First-principles data

With revPBE+D3, we obtain for Al4PSb3 (space group Pmm2) (+2% biaxial strain in the (001) plane) an average electron effective mass of 0.21 m0.

With LAK, we obtain for BaCaHf2O6 (space group P4/mmm, No. 123) an average electron effective mass of 0.52 m0.

Calculations on Mo4S3Te5 (space group Cm) with rVV10 yield an average electron effective mass of 0.68 m0.

With DFT (PBEsol), we obtain for MgPb4S3Se2 (space group Cm, No. 8) (+1.5% shear strain between [001] and [010]) an average electron effective mass of 0.21 m0.